one scandium atom on an unsupported 1T-ZrS$_{2}$ monolayer with two sulfur vacancies, one on each side, at the closest possible distance by rev-vdW-DF2 on r2SCAN+rVV10 geometries (remark: not checked against measurements; may not be converged; the empty opening is metastable; a trap on the path costs more to leave; the highest hop lies on one face, not in the crossing) -> barrier to pass through the sheet from where it lands 1.12 eV
one Cd atom on suspended single-layer 1H-WS$_{2}$ with a vacancy cluster of one W plus three nearest-neighbour S atoms, cut from the top face by rev-vdW-DF2 on r2SCAN+rVV10 geometries (remark: not checked against measurements; leaving the opening costs more) -> barrier to pass through the sheet from where it lands (from above) 0.56 eV, barrier to pass through the sheet from where it lands (from below) 0.55 eV
one Cs atom on free-standing monolayer InSe with one Se vacancy in the upper face by rev-vdW-DF2 on r2SCAN+rVV10 geometries (remark: not checked against measurements; may not be converged) -> barrier to pass through the sheet from where it lands (from above) 2.99 eV, barrier to pass through the sheet from where it lands (from below) 3.15 eV
one Cs atom on free-standing monolayer 1H-MoS2 with Nb in place of one Mo by HSE06+rVV10 on r2SCAN+rVV10 geometries (remark: not checked against measurements) -> barrier to pass through the sheet from where it lands 14.86 eV
one Sc atom on free-standing monolayer h-BN with a Stone-Wales defect by r2SCAN+rVV10 (remark: not checked against measurements; a trap on the path costs more to leave; from below, a trap on the path costs more to leave; the highest hop lies on one face, not in the crossing) -> barrier to pass through the sheet from where it lands (from above) 3.60 eV, barrier to pass through the sheet from where it lands (from below) 0.39 eV
GaSe monolayer, free-standing, with one top-side Se point vacancy and one Sc atom by r2SCAN+rVV10 (remark: not checked against measurements; may not be converged; a trap on the path costs more to leave; from below, a trap on the path costs more to leave; leaving the opening costs more) -> barrier to pass through the sheet from where it lands (from above) 0.94 eV, barrier to pass through the sheet from where it lands (from below) 0.14 eV
one Pt atom adsorbed on 4% biaxially tensile-strained free-standing pristine monolayer 1H-WSe$_{2}$ by r2SCAN+rVV10 (remark: not checked against measurements; the top is a crossing of two electronic states; a trap on the path costs more to leave; assumes that the spin changes freely) -> barrier to pass through the sheet from where it lands 1.00 eV
single H atom with free-standing graphene containing one Stone-Wales defect by rev-vdW-DF2 on r2SCAN+rVV10 geometries (remark: r2SCAN+rVV10 missed the one such barrier measured; bonds of the sheet break open; the atom probably desorbs more easily than it passes; partly strain, at r2SCAN+rVV10's lattice constant) -> barrier to pass through the sheet from where it lands 3.08 eV
one F atom on free-standing monolayer H-phase WSe$_{2}$ with the closest cross-face pair of Se vacancies by RPBE-D3(0) on r2SCAN+rVV10 geometries (remark: r2SCAN+rVV10 missed the one such barrier measured; bonds of the sheet break open; only between two bound sites, not for getting free; leaving the opening costs more; partly strain, at r2SCAN+rVV10's lattice constant) -> barrier to pass through the sheet from where it lands 2.19 eV
one Ta atom on free-standing monolayer 1H-MoS$_{2}$ with one S vacancy in the top face, under 2% biaxial tensile strain by HSE06+rVV10 on r2SCAN+rVV10 geometries (remark: not checked against measurements; from below, a trap on the path costs more to leave; leaving the opening costs more) -> barrier to pass through the sheet from where it lands (from above) 2.37 eV, barrier to pass through the sheet from where it lands (from below) 1.13 eV
one C atom on free-standing graphene with a divacancy whose 4 rim atoms are replaced by N and O in turn by HSE06-D3(BJ) on r2SCAN+rVV10 geometries (remark: r2SCAN+rVV10 missed the one such barrier measured; only between two bound sites, not for getting free; assumes that the spin changes freely; leaving the opening costs more; changing places with one of the sheet's atoms may be far easier; partly strain, at r2SCAN+rVV10's lattice constant) -> barrier to pass through the sheet from where it lands 1.02 eV
Hf adatom on a free-standing 1T-HfSe$_{2}$ monolayer containing a single top-layer Se vacancy by r2SCAN+rVV10 (remark: not checked against measurements; may not be converged; a trap on the path costs more to leave) -> barrier to pass through the sheet from where it lands (from above) 1.79 eV, barrier to pass through the sheet from where it lands (from below) 1.87 eV
Ca adatom on a free-standing 1T-SnS$_{2}$ monolayer containing a single top-layer S vacancy by RPBE on r2SCAN+rVV10 geometries (remark: not checked against measurements; a trap on the path costs more to leave; from below, a trap on the path costs more to leave) -> barrier to pass through the sheet from where it lands (from above) 0.65 eV, barrier to pass through the sheet from where it lands (from below) 1.10 eV
Cs adatom on free-standing O-doped 1H-MoTe$_{2}$ monolayer (one upper-face Te replaced by O) by HSE06+rVV10 on r2SCAN+rVV10 geometries (remark: not checked against measurements) -> barrier to pass through the sheet from where it lands (from above) 6.62 eV, barrier to pass through the sheet from where it lands (from below) 5.93 eV
one B atom on unsupported pristine monolayer WSe$_{2}$ in the 1H phase by r2SCAN+rVV10 (remark: r2SCAN+rVV10 missed the one such barrier measured; bonds of the sheet break open; a lower site may be missing; the top is no saddle, but the path's highest minimum; a trap on the path costs more to leave; only between two bound sites, not for getting free) -> barrier to pass through the sheet from where it lands 0.00 eV
one P atom on free-standing pristine monolayer 1H-WSe2 by r2SCAN+rVV10 (remark: r2SCAN+rVV10 missed the one such barrier measured; bonds of the sheet break open; a trap on the path costs more to leave; the atom probably desorbs more easily than it passes) -> barrier to pass through the sheet from where it lands 2.04 eV
one Y atom on free-standing monolayer h-BN with a 21.8° tilt boundary of pentagons and heptagons, with N-N bonds by r2SCAN+rVV10 (remark: not checked against measurements; a trap on the path costs more to leave; from below, a trap on the path costs more to leave; the highest hop lies on one face, not in the crossing) -> barrier to pass through the sheet from where it lands (from above) 0.38 eV, barrier to pass through the sheet from where it lands (from below) 0.62 eV
Sc adatom on free-standing O-doped 1H-MoSe$_{2}$ monolayer (one upper-face Se replaced by O) by rev-vdW-DF2 on r2SCAN+rVV10 geometries (remark: not checked against measurements; a trap on the path costs more to leave; from below, a trap on the path costs more to leave) -> barrier to pass through the sheet from where it lands (from above) 2.45 eV, barrier to pass through the sheet from where it lands (from below) 1.10 eV
Cd adatom on a free-standing 1T-ZrS$_{2}$ monolayer containing a single top-layer S vacancy by r2SCAN+rVV10 (remark: not checked against measurements; assumes that the spin changes freely) -> barrier to pass through the sheet from where it lands (from above) 3.17 eV, barrier to pass through the sheet from where it lands (from below) 2.20 eV
one Se atom on free-standing graphene with a four-atom hole (one C and its three neighbours) by RPBE-D3(0) on r2SCAN+rVV10 geometries (remark: r2SCAN+rVV10 missed the one such barrier measured; bonds of the sheet break open; a lower site may be missing; only between two bound sites, not for getting free; partly strain, at r2SCAN+rVV10's lattice constant) -> barrier to pass through the sheet from where it lands 0.74 eV
one In atom adsorbed on 6% biaxially tensile-strained free-standing pristine monolayer 1H-MoS$_{2}$ by rev-vdW-DF2 on r2SCAN+rVV10 geometries (remark: not checked against measurements) -> barrier to pass through the sheet from where it lands 3.67 eV
Sr single atom + V_S(top) in free-standing 1H-NbS$_{2}$ monolayer by r2SCAN+rVV10 on rev-vdW-DF2 geometries (remark: not checked against measurements; noisy, as this method makes the sheet falsely magnetic) -> barrier to pass through the sheet from where it lands (from above) 5.32 eV, barrier to pass through the sheet from where it lands (from below) 5.34 eV
Cs adatom on free-standing O-doped 1H-MoSe$_{2}$ monolayer (one upper-face Se replaced by O) by r2SCAN+rVV10 (remark: not checked against measurements) -> barrier to pass through the sheet from where it lands (from above) 10.26 eV, barrier to pass through the sheet from where it lands (from below) 9.63 eV
one Sc atom on free-standing pristine monolayer 1T-HfS2 by rev-vdW-DF2 on r2SCAN+rVV10 geometries (remark: not checked against measurements; assumes that the spin changes freely) -> barrier to pass through the sheet from where it lands 2.97 eV
one Cr atom on free-standing monolayer 1H-MoS2 with one S vacancy in the upper face, at 6% biaxial tension by rev-vdW-DF2 on r2SCAN+rVV10 geometries (remark: not checked against measurements; from below, a trap on the path costs more to leave) -> barrier to pass through the sheet from where it lands (from above) 0.67 eV
single Pb atom on free-standing graphene with an O-doped divacancy (4 rim C atoms replaced by O) by r2SCAN+rVV10 (remark: not checked against measurements; the highest hop lies on one face, not in the crossing) -> barrier to pass through the sheet from where it lands 1.87 eV
one V atom on a free-standing octahedral (1T) PtS$_{2}$ monolayer missing one S atom from the upper face and a nearest S atom from the lower face by r2SCAN+rVV10 (remark: not checked against measurements; may not be converged; the empty opening is metastable; a trap on the path costs more to leave) -> barrier to pass through the sheet from where it lands 0.53 eV
one Ti atom on free-standing monolayer 1H-MoS$_{2}$ with one S vacancy in the top face, under 2% biaxial tensile strain by RPBE on r2SCAN+rVV10 geometries (remark: not checked against measurements; assumes that the spin changes freely) -> barrier to pass through the sheet from where it lands (from above) 3.91 eV, barrier to pass through the sheet from where it lands (from below) 1.84 eV
one cadmium atom on an unsupported 1T-HfS$_{2}$ monolayer with two sulfur vacancies, one on each side, at the closest possible distance by RPBE on r2SCAN+rVV10 geometries (remark: not checked against measurements) -> barrier to pass through the sheet from where it lands 2.29 eV
one Re atom on free-standing monolayer 1H-MoSe2 with two neighbouring empty Se columns by r2SCAN+rVV10 (remark: not checked against measurements; the saddle is unconfirmed; leaving the opening costs more) -> barrier to pass through the sheet from where it lands 0.75 eV
one Br atom on free-standing graphene with a divacancy whose 4 rim atoms each carry one H by rev-vdW-DF2 on r2SCAN+rVV10 geometries (remark: r2SCAN+rVV10 missed the one such barrier measured; the atom probably desorbs more easily than it passes; partly strain, at r2SCAN+rVV10's lattice constant) -> barrier to pass through the sheet from where it lands 4.04 eV
one Zr atom on free-standing monolayer 1H-MoTe2 with O in place of one Te of the upper face by RPBE on r2SCAN+rVV10 geometries (remark: not checked against measurements; a trap on the path costs more to leave; from below, a trap on the path costs more to leave; assumes that the spin changes freely) -> barrier to pass through the sheet from where it lands (from above) 1.89 eV, barrier to pass through the sheet from where it lands (from below) 0.21 eV